RbInTe2 (C2/c)
functional: r2SCAN+rVV10
bulk modulus: 19 GPa